Simulation summary

We ran MACE-MPA-0 (machine-learned potential) on CoGeSc in P-62m (remark: without LO-TO splitting) and found that its maximum zone-center phonon frequency (no LO-TO splitting) is 286 cm-1.

We ran SevenNet-l3i5 (machine-learned potential) on Cs2F4Hg(001) surface in I4/mmm (slab thickness = 21.4 Å) and found that its surface energy σ is 0.1 J/m^2.

We ran DFT (r2SCAN) on Ti2CoNi in Amm2 and found that its cell volume per atom is 13 Å³ per atom.

We ran DFT-LDA on Ge4SSe2Te in Pm and found that its me* is 0.24 m_e.

We ran DFT (r2SCAN) on a neutral H interstitial in ZrNbAlC in P-6m2 (32-atom cell) and found that its largest displacement magnitude among host-lattice atoms is 0.113 Å.

When Hf2NNiZn(100) surface in P4/nmm (slab thickness = 13.6 Å) is calculated with hybrid DFT (HSE06), the N(E) within ~0.2 eV of EF is 0.354 states/eV per atom.

When a Sb-for-Mg substitution (site 3 of 3) in Cd2Mg3S8Zn3 in Pm (substitution level 1/6) is calculated with DFT (r2SCAN), the a is 6.903 Å, the b-axis length is 3.939 Å, the c is 13.23 Å, the mean dopant-site bond length (CN = 4) is 2.720 Å and the change in average atomic volume is 1.449 %.

We ran DFT (r2SCAN) on InAl3PAs3 in R3m and found that its cell volume per atom is 24 Å³ per atom.

We ran r2SCAN+D3(BJ) on MoS3Se5Ta2W in Cm and found that its cell volume per atom is 20 Å³ per atom.

When CrO4Pb in I41/a is calculated with DFT (r2SCAN), the me* is 1.13 m_e.

When Hf2N3Sc(10-10) surface in P-3m1 (slab thickness = 13.7 Å) is calculated with optB86b-vdW, the N(E) within ~0.2 eV of EF is 0.310 states/eV per atom.

We ran DFT (PBEsol) on a S-for-F substitution in CuF4Sr in I4/mcm (substitution level 1/16) and found that its total spin magnetic moment of the cell is 3 Bohr magnetons and its maximum atom-resolved spin moment is 0.756 Bohr magnetons.